Calculated properties

[TASK] a Si dangling bond (backed by three N) with P in place of the Si near the interface of Si3N4 on the polar faces of Al0.25Ga0.75N, 5.1 Å into the amorphous Si3N4 from interface 2, the N face, (000-1), of Al0.25Ga0.75N against Si3N4 (remark: one site in one model; shallow levels aren't counted; the defect moves or rebonds away from this site): thermodynamically stable charge state for E_F at the Al0.25Ga0.75N valence band maximum = 2 e, thermodynamically stable charge state at E_F = E_CBM in Al0.25Ga0.75N = -2 e
[hybrid DFT (HSE06)] interstitial O near the interface of SiO2 on the polar faces of Al0.25Ga0.75N, 0.4 Å into the amorphous SiO2 from interface 2, the N face, (000-1), of Al0.25Ga0.75N against SiO2, bonded to 1 N + 1 Si at charge +1, bonded to 1 Al + 1 Ga + 1 Si at charge -2 (remark: one site in one model; shallow levels aren't counted; includes a wider rearrangement of the stack): thermodynamically stable charge state for E_F at the Al0.25Ga0.75N valence band maximum = 1 e, thermodynamically stable charge state at E_F = E_CBM in Al0.25Ga0.75N = -2 e